DFT results

Cl diffusion along the coincidence interface of Rh(111) with TiN(001) (matched at 16:11 surface cells, rotated by 4.3°, TiN strained by 2.4% and -0.8%) was studied in RPBE (remark: the same calculation in r2SCAN missed its lab check; an idealized interface), where its Em(Cl_Rh–V_Rh) along [-101] equals 1.82 eV and its Em(Cl_Rh–V_Rh) along [1-21] equals 1.82 eV.